Q: What does r2SCAN ΔSCF on r2SCAN+rVV10 geometries give for a surface Zn atom (bonded to 3 O, and to N of the adsorbate; 1.6 Å below the adsorbate-free surface's top heavy atom) beside intact adsorbed HNMe2 on pristine am-InGaZnO4 surface (coverage = 0.86/nm2) (remark: its lab check passed, but had no case like this; one small patch, and a learned potential made the glass; its calibration, in a metal, may not carry over)?
A: The zinc 2p3/2 ionisation energy referred to the adsorbate-free surface's vacuum level after calibration against a single measured line is 1027.33 eV.